Calculated properties

MACE-MPA-0 (machine-learned potential) run on ordered ZnS0.625Se0.375 in #156 finished: formation energy = -0.77 eV/atom
PET-OMat-S+D3(BJ) (machine-learned potential) run on ZnHgSTe in #25 (remark: without LO-TO splitting) finished: highest zone-center phonon frequency = 245 cm-1
r2SCAN+D4 run on actinium(III) bromide in #176 (remark: doubtful) finished: hole mass (harmonic mean over directions) = 1.007 m_e
r²SCAN run on Sr2CaMn4O8 in Cmmm finished: net magnetic moment = 1.14 μB/atom
PBEsol run on GeBi2Te4, sheet, +2% biaxial strain in its plane finished: mean distance to the nearest neighbour = 3.026 Å, height between the outermost atoms = 10.71 Å, shortest distance from Ge to its first shell of neighbours = 2.998 Å, longest distance from Ge to its first shell of neighbours = 2.998 Å
PBE run on LiBiSe3 in #167 finished: theoretical band gap = 0.00 eV
PBEsol run on LiAg7O4 in #166 finished: mean electron effective mass = 1.56 m_e
PW91 run on PdPt3 in P4/mmm, on the lattice of PdNi3 finished: density of states within about 0.2 eV of the Fermi level = 1.208 states/eV per atom, mean Fermi velocity = 4.589 10⁵ m/s
PBE run on ZrTi2N3 in #71, -1% isotropic strain within the (001) plane finished: volume = 10.4 Å³/atom
r²SCAN run on chalcopyrite ZnSnP2 in I-42d finished: elastic Debye temperature = 363.5 K; vs experiment: Debye temperature = 352 K (chalcopyrite)
PBE run on ordered Si2.5Ge0.5Sb4 in #6 finished: density = 4.245 g/cm³, mean distance to the nearest neighbour = 2.656 Å, lattice constant a = 11.00 Å, lattice constant b = 4.383 Å, lattice constant c = 11.03 Å, β of the conventional cell = 119.2 °
PBEsol run on TiTaSiGe in Pmm2, +0.8% biaxial strain in the (010) plane finished: longest distance from Ta to its first shell of neighbours = 3.102 Å, strain normal to the (010) plane = -0.775 %